Computed values

Formula & Space group & Theory & Result \\
\hline
WMoCSi & Pmm2 & WC & DOS within ~0.2 eV of E$_{F}$ 0.470 states/eV per atom; mean Fermi velocity ⟨v$_{F}$⟩ 3.852 10⁵ m/s \\
W3Ti2 & I4/mmm & PBEsol & ρ × λ parallel to the c axis 12.15 10⁻¹⁶ Ω m² \\